When HfZrRh2Bi2 in Pm is calculated with r2SCAN, the elastic constant (C46) is 0.0 GPa.